At the HSE06 level, O'3-sodium nickel oxide shows a calculated band gap Eg of 2.4 eV.
According to HSE06, orthorhombic PbCs2O3 in Cmcm, #63 has a calculated band gap Eg of 2.9 eV.
At the r2SCAN+rVV10 level, tetragonal Ag2CaO4 in I4_1/a, #88 shows a calculated band gap Eg of 1.3 eV.
According to r2SCAN, FeAg in P4/mmm has a calculated band gap Eg of 0.0 eV.
According to r2SCAN+rVV10, tetragonal In3Mg5Na2 in I4/mmm, #139 has a calculated band gap Eg of 0.0 eV.
According to HSE06, monoclinic Fe3ZnCa4Si8O24 in P2, #3 has a calculated band gap Eg of 3.6 eV.
According to HSE06, monoclinic W4ZrO12 in P2_1/c, #14 has a calculated band gap Eg of 1.5 eV.
At the HSE06 level, tetragonal BeMgSi2P4 in I-4, #82 shows a calculated band gap Eg of 2.0 eV.